DFT results

Crystal & Symmetry & Case & experiment & Theory & Remark & Result \\
\hline
TaSe$_{2}$ & - & 2D form & - & DFT (LDA) & - & work function 5.6 eV \\
GeS & - & Pb$_\text{Ge}$ in a sheet, 1 out of 16 & - & HSE06@PBE & doubtful & electron affinity 3.1 eV \\
NiCoB$_{2}$ & Amm2 & neutral V$_\text{Co}$, 24-atom cell, μ$_{i}$ = μ$_{i}$(pure element) & - & DFT-PBE & - & formation energy 1.7 eV \\
Mn$_{3}$Ge & Pm-3m & - & - & DFT-PBEsol & - & volume 12 Å³/atom \\
wurtzite GaSb & P63mc & (11-20) surface, 8.8 Å film & GaSb (F-43m): ionisation energy 4.76 eV & revPBE & - & ionization potential 4.7 eV \\
rock-salt SrS & Fm-3m & (001) surface, 12.0 Å film & - & PBE+D3(BJ) & - & electron affinity 1.6 eV \\
AgIn & P-6m2 & - & - & DFT-PBE & - & lattice constant a 3.260 Å; lattice constant c 4.655 Å; density 8.629 g/cm³; mean distance to the nearest neighbour 2.994 Å; mean distance from In to its 12 nearest neighbours 3.127 Å \\
Ni$_{9}$Fe$_{2}$Mn & P-3m1 & (0001) slab, d$_{slab}$ = 18.2 Å & - & MEAM (force field) & - & surface energy 1.8 J/m2 \\